Calculated properties

At the G0W0@ωB97X-D3(BJ)//ωB97X-D3(BJ) level, gaseous Ir(C5Me5)(cod) (name: (1,5-cyclooctadiene)(pentamethylcyclopentadienyl)iridium) (remark: not checked against measurements) shows an electron binding energy of occupied level 13, numbered downward from the highest with degenerate levels taken together of 12.9 eV, an electron binding energy of occupied level 14, numbered downward from the highest with degenerate levels taken together of 13.3 eV, an electron binding energy of occupied level 15, numbered downward from the highest with degenerate levels taken together of 13.8 eV, an electron binding energy of occupied level 16, numbered downward from the highest with degenerate levels taken together of 14.1 eV, an electron binding energy of occupied level 17, numbered downward from the highest with degenerate levels taken together of 14.5 eV and an electron binding energy of occupied level 18, numbered downward from the highest with degenerate levels taken together of 14.7 eV.

At the r2SCAN+rVV10 level, HfO2 in the polar orthorhombic Pca2_1 structure with Mg replacing 3.12% of the cations and O vacancies on 1.56% (compensating) and 1.56% (uncompensated) of the O sites (zero stress, single Hf31MgO62 SQS, homogeneous polarization switching via Pbcm, O ions crossing the cation planes) shows a transition-state volume per cation of 32.22 Å^3 and a calculated VBM–CBM gap (at the transition state) of 1.8 eV.

At the rev-vdW-DF2 level, the band of the bend of OH bonded to Mo and Si (one mode per cell) at the reacting site after the step O-MoOCl3* + H → O-MoOCl2* + HCl (earlier: MoOCl4 binds at O-H and loses Cl as HCl) on OH-terminated α-cristobalite SiO2(101) with 4.9 single Si-OH groups per nm² (1.6 nm² supercell) (remark: such values missed their lab check in r2SCAN+rVV10; the product may have lower forms) shows an ω_harm of 1082 1/cm.

At the r2SCAN on r2SCAN+rVV10 geometries level, one Ar atom in a-Zr2Al2O7 (at one cell's bottleneck, in a ring of 1 Al, 4 Zr and 5 O atoms, centred 1.73 Å from the nearest atom of the undisturbed glass, closest contact Ar to O 2.38 Å) (remark: not checked against measurements; a learned potential made the glass; bonds of the glass change; a lower path may be missing) shows an activation energy for permeation, from the gas phase to the top of the easiest path through the glass of 5.54 eV and a diffusion barrier (highest point on the lowest-barrier path through the glass, relative to the lowest-energy site) of 3.92 eV.

According to LDA, polar orthorhombic (Pca21) Hf0.5Zr0.5O2 with Y on 3.12% of the cation sites and H on 1.56% of the anion sites (zero stress, single Zr16Hf15YO63H SQS, lowest-energy unconstrained switching path found, 32 f.u. reversed) (remark: not checked against measurements; its saddle is one of uniform reversal) has a barrier height for polarization switching of 49.2 meV per formula unit.

At the PBEsol on HSE06 geometries level, a complex of substitutional copper on the zinc site and substitutional silicon on the zinc site in wurtzite zinc oxide (No. 186) (charge +2, spin 1/2, about C1 symmetry, nucleus: Zn with 4 O at 1.96 to 2.00 Å, 3.18 Å from the atom with the most spin) shows a C_Q(⁶⁷Zn) of 6.15 MHz and a local spin population from Voronoi analysis of 0.013 electrons.

According to r2SCAN on HSE06 geometries, substitutional vanadium on the titanium site in rutile titanium dioxide (defect charge 0, electron spin 1/2, point symmetry close to C_2v) (remark: its structure isn't quite that of the measured centre) has a total oxygen spin population of -0.03 electrons, a total titanium spin population of 0.09 electrons and a total vanadium spin population of 0.95 electrons.

According to r2SCAN+rVV10 on rescaled r2SCAN geometries, interstitial phosphorus in iridium monosilicide (No. 62) (preferred site, P chemical potential from P2(g)) (remark: not checked against measurements; the lowest interstitial has a host atom off its site, which may take a high barrier to reach; in the undisturbed crystal it would dissolve less, bind to vacancies more strongly and perhaps move faster) has a solution energy E_sol excluding zero-point energy of 0.86 eV and an energy of dissolution (r2SCAN ZPVE included) of 0.91 eV.

At the rev-vdW-DF2 level, the reaction Ni(CH3N(CH3)CH2CHN(CH3)CH3)Cl2* → NiCl2* + CH3N(CH3)CH2CHN(CH3)CH3* on Ni-terminated δ-Ni2Si(100) (axes b < a < c) (remark: this method missed its lab check) shows a transition-state energy relative to the adsorbed reactant of 0.08 eV.

According to HSE06 on r2SCAN geometries, an O atom (bonded to 2 In and 2 Zn; 3.27 Å from the defect) (the lower in coupling of 2 such) at an O vacancy with one H 4.2 Å away (charge +1; as H on metal; the missing O was bonded to 3 In and 1 Zn; the metals nearest to the vacant site are In at 2.0 Å, In at 2.3 Å, In at 2.5 Å, Zn at 2.6 Å and Zn at 2.6 Å) in amorphous InZnO_x (In/Zn = 1/1) (remark: such values missed their lab check; a learned potential made the glass; the sign means little, as η is near 1) has a C_Q (e²qQ/h) of ¹⁷O of 1.83 MHz.

According to optB88-vdW//rev-vdW-DF2, NH2/Ru(10-15) with 1.8 acac nm⁻² preadsorbed (1.69 nm² cell, acac: acetylacetonate) (remark: the same calculation in rev-vdW-DF2 missed its lab check on clean surfaces; the clean surface's cell may differ in width) has a weakening of adsorption relative to the clean surface (positive if weaker) of 0.01 eV.

At the r2SCAN-D4/SMD//B3LYP-D4 with 12 explicit outer waters level, the aqueous binding of C2H6O7P2²⁻ to [Ba(H2O)9]²⁺ yielding [Ba(C2H6O7P2)(H2O)7] + 2 H2O (ligand, in any protonation state: 1-hydroxyethane-1,1-diphosphonate) (remark: the same calculation in ωB97M-V/SMD missed its lab check; the method's mean absolute error on like measurements is 2.9 log units) shows a decadic logarithm of the complexation constant at 25 °C of 2.7.

According to r2SCAN on HSE06 geometries, a complex of substitutional calcium on the hafnium site and substitutional titanium on the hafnium site in m-hafnium oxide (charge -1, spin 1/2, about C1 symmetry, nucleus: O with 3 Hf at 2.15 to 2.18 Å and 1 O at 2.16 Å, with the most spin) (remark: this charge is never the stable one) has an oxygen-17 quadrupole coupling constant (QCC) of -8.08 MHz and a local spin population from Voronoi analysis of 0.540 electrons.

According to harmonic transition-state theory on r2SCAN+rVV10//rev-vdW-DF2, the reaction Rh(acac)(cod)* → Rh(acac)* + cod* on Rh(111) precovered with 5.7 NH per nm² (1.57 nm² cell, acac: acetylacetonate, cod: 1,5-cyclooctadiene) (remark: the same calculation in rev-vdW-DF2 missed its lab check on clean surfaces' barriers; any barrier to entering the layer is left out; only an estimate, as no saddle converged; the slab's lower magnetic state isn't used; may be too fast, as any rise to the separated fragments isn't counted) has a log10 of the reactive sticking coefficient at 300 °C, neglecting site blocking by the layer of -7.6.

According to HSE, a complex of substitutional hafnium on the zirconium site and substitutional yttrium on the zirconium site in monoclinic zirconia (No. 14) (charge +1, spin 1, about C1 symmetry, nucleus: O with 2 Zr at 2.01 to 2.14 Å and 1 Y at 2.17 Å, 2.83 Å from the atom with the most spin) has a smallest-magnitude principal value of the ¹⁷O hyperfine tensor of -0.14 MHz, an oxygen-17 hyperfine interaction tensor eigenvalue with the middle absolute value of -1.25 MHz, a principal component of A(¹⁷O) with the largest absolute value of -9.34 MHz and a core-polarization contribution to the ¹⁷O isotropic hyperfine coupling constant of 2.72 MHz.

At the ωB97M-V//ωB97X-D3(BJ) level, the reactant-side complex (gas-phase ligand exchange, TiH3F + AlH3 → TiH4 + AlH2F) (in the singlet electronic state) (remark: not checked against measurements) shows a relative enthalpy ΔH at 298 K (isolated reactants taken as zero) of -143.5 kJ mol⁻¹.

At the r²SCAN level, an O atom (bonded to 1 Ga and 4 Zn; to 4 Zn without the defect; 3.32 Å from the defect) at an O vacancy (charge 0; the missing O was bonded to 4 Zn; nearest metals Zn at 1.5 Å, Zn at 1.6 Å, Zn at 1.9 Å, Zn at 2.2 Å and Zn at 3.1 Å) in amorphous GaZnO_x (Ga/Zn = 1/2) (remark: not checked against measurements; a learned potential made the glass; with the core hole its sign may differ) shows an initial-state O 1s core-level binding energy shift relative to the O average in the defect-free film of 0.14 eV and an O 1s binding energy shift without final-state effects, relative to the same atom in the absence of the defect of 0.04 eV.

At the rev-vdW-DF2//r2SCAN+rVV10 level, Si(OEt)4 adsorbed on hydroxylated bixbyite In2O3(111), with 3.4 bridging OH per nm² (molecular adsorption, coverage 0.56 nm⁻²) (remark: not checked against measurements) shows an adsorption energy E_ads (negative = exothermic) of -1.40 eV.

At the r²SCAN level, an In atom (with a share of the trapped electrons; neighbours O at 2.09, 2.10, 2.22 and 2.22 Å; nearest metal Ga at 2.70 Å; 3.15 Å from the defect) at interstitial H (charge -1; as a hydroxyl; nearest metals Ga at 2.3 Å, In at 2.3 Å, In at 2.6 Å, In at 2.9 Å and Ga at 2.9 Å) in amorphous phase of In-Ga-Zn-O with 3:2:1 cation stoichiometry (remark: such values missed their lab check, which had only other elements; a learned potential made the glass; it may ionize in a larger cell; metals trap two of the electrons, and in HSE06 such forms are almost never as stable as charge +1) shows a C_Q (e²qQ/h) of ¹¹⁵In of 242 MHz and an EFG tensor asymmetry of 0.38.

According to r²SCAN, a complex of substitutional gallium on the silicon site and a missing carbon atom in 4H-silicon carbide (ground-state configuration in each charge state) (remark: not checked against measurements) has a relaxation volume (charge state +1, electron reservoir at the VBM) of 2.2 Å^3, a relaxation volume for q = +1, E_F at the CBM of 2.5 Å^3, a rate of change of the formation energy with equibiaxial tensile strain in (001), charge +1, Fermi level at the top of the valence band of -67 meV/%, a rate of change of the formation energy with uniaxial-stress tensile strain along [100], q = +1, Fermi energy at the valence band edge, lowest value over orientations of -44 meV/% and a maximum strain derivative of the defect formation energy over orientations, uniaxial tension along [100], charge state +1, Fermi level at the VBM of -19 meV/%.

According to r2SCAN+rVV10, (Mg, Ti) co-doped layered hexagonal AlN with 16.7% Mg and 16.7% Ti on the cation sites, layers held flat (-1% biaxial strain relative to the wurtzite phase's (0001) plane, one Al32Mg8Ti8N48 SQS cell) (remark: not checked against measurements) has a unit-cell dimension a of 3.154 angstrom and a cell length c of 4.454 angstrom.

At the LAK on r2SCAN geometries level, a Zn atom (bonded to 4 O at 1.93 to 2.01 Å) in amorphous InZnO_x (In/Zn = 1/2) (pristine, quenched model 5) (remark: such values missed their lab check; a learned potential made the glass) shows a C_Q(⁶⁷Zn) of -9.0 MHz.

At the ωB97M-V/C-PCM//B3LYP-D4 level, the aqueous cleavage of the Ga-O bond of GaF2(H2O)-OGa(OH)2(H2O) (a cluster model of Ga2O3) by H2O2 (keeping its O-O bond) (3 further explicit waters, etchant at 1 mol/L, a path on which the metal first binds the new group) (remark: this method missed its lab check; the metal has fewer neighbors than in many solids, so may react far more easily than its film; the metal may hold too few waters; ωB97M-V's barriers on metals are below measured ones; forms with a further bridge, which can be much lower, were left out) shows an overall free-energy barrier ΔG‡ (25 °C, largest climb from the reactants or any earlier minimum) of 42.2 kJ mol⁻¹ and a log10 of the Eyring rate constant per bond (s⁻¹) at 25 °C and 1 M etchant of 5.4.

According to PW6B95-D3(BJ)//ωB97X-D3(BJ), the gas-phase OA reaction Rh(hfac)(CO) + HCl ⟶ RhH(hfac)Cl(CO) (hfac: hexafluoroacetylacetonate) (remark: the same calculation in ωB97M-V missed its lab check on transition metals' reaction enthalpies) has a 298 K reaction enthalpy of -102.1 kJ mol⁻¹.